Simulation summary

Within optB88-vdW, a neutral native rhodium interstitial in YRhAu2 in I4/mmm (36-site supercell) is found to have an electronic DOS in a window of about ±0.4 eV centered on the Fermi energy of 0.451 states/eV per atom.
A substitutional niobium atom in fcc nickel (sublattice concentration 1/27) was studied in optB88-vdW, where its electronic DOS in a window of about ±0.4 eV centered on the Fermi energy equals 1.484 states/eV per atom, its spin polarisation near the Fermi level equals -48.58 % and its maximum atom-resolved spin moment equals 0.573 μ_B.
Within HSE, IrInO4 in P21/c is found to have an electronic DOS in a window of about ±0.4 eV centered on the Fermi energy of 0.092 states/eV per atom.
Within r²SCAN+rVV10, silver-site platinum (site 2 of 8) in Ag8CuIn5 in P3m1 (12.5% Pt-doped) is found to have an electronic DOS in a window of about ±0.4 eV centered on the Fermi energy of 0.330 states/eV per atom.